Computed values

Q: What does one-shot HSE06 on r2SCAN+rVV10 orbitals and geometries give for a free-standing HfO2 slab (parent phase: monoclinic P21/c, orientation: (-111), cation layers: 6) (bare, doped with 1 Nb for Hf and 1 N for O per 44 Å² cell, dopants in the outermost cation layer) (remark: not checked against measurements)?
A: The solution energy (taking up monoclinic NbON and giving off monoclinic HfO2) is 0.064 eV per Nb.